Compound, Space group, Case, Method, Remark, Result
gas-phase dissociative ionization e⁻ + ZnEt(OEt) → ZnEt + OEt⁺ (rearranged) + 2 e⁻, -, -, r2SCAN-D4//ωB97X-D3(BJ), not checked against measurements, 0 K thermochemical limit for the reaction 9.91 eV
HfO4Zr, "Pc, monoclinic", "point defect Ga_Hf, net spin 2 μB at charge +1 and 1 μB at charge 0, in a metastable form at charge 0", DD-r2SCAN, "the same atoms are lower as another defect; the host also self-traps holes; from an extrapolated curve; such barriers missed their lab check, and real ones can be far lower", "ΔEb for hole capture, q = 0 (classical, from potential energy curves along the configuration coordinate) 0.01 eV; nonradiative hole capture barrier in the Marcus approximation, charge state 0 before capture 0.01 eV"
product complex for the gas-phase protonolysis reaction Hf(CH3O)4 + HCl → Hf(CH3O)3Cl + CH3OH, -, singlet, ωB97X-D3(BJ), -, d(Hf–O) for the bond broken by the reaction 2.33 Å; Mayer bond order of the reaction's scissile Hf–O bond 0.30; d(H–Cl) for the bond broken by the reaction 2.65 Å; Mayer bond order of the reaction's scissile H–Cl bond 0.03; hafnium–chlorine distance for the bond that the reaction forms 2.44 Å; Hf–Cl Mayer BO (bond made in the reaction) 0.84
Ti5Si3, P63/mcm, "dissolved Ni, rich limits set by the pure elements or spontaneous vacancies, ignoring other compounds", PBEsol on r2SCAN geometries, not checked against measurements; a lower electronic state may exist, "equilibrium interstitial diffusion activation energy Q in the Ti-rich limit, measured from its lowest-energy site 1.10 eV; equilibrium interstitial diffusion activation energy Q in the Si-rich limit, measured from its lowest-energy site 1.12 eV"